First-principles data

r²SCAN+rVV10 run on Si0.5Ge0.5(100)-(2×1):Cl (one Cl per dimer atom), etch step (*Si)GeCl3 + *Si-Cl → *Si-*Si + GeCl4(g), where the two that stay were already bonded before the step (GeCl4 leaving, with a neighbour's Cl; once the site has reacted with 2 HCl), at the Ge that starts bonded to Cl at 2.15, Cl at 2.15, Cl at 2.15 and Si at 2.43 Å, whose 2.43 Å bond breaks, 1.22 nm² cell (remark: this method missed its lab check on desorption; includes the strain of a crowded layer; may include the relief of strain in an etched pit; one random arrangement of the alloy) finished: reaction energy (to the separated products) = 1.95 eV
HSE06-D3(BJ)//r²SCAN+rVV10 run on α-cristobalite SiO2(101) with 4.9 single silanols per nm², reaction O-H* + SiH2(NMe2)2 → O-SiH2(NMe2)* + HNMe2 (first ligand exchange), 1.63 nm² cell (remark: not checked against measurements; other bonds change too) finished: reaction energy (from the separated reactants to the separated products) = -0.92 eV, reaction energy (from the separated reactants to the adsorbed products, before desorption) = -1.68 eV, desorption energy of the gaseous product = 0.76 eV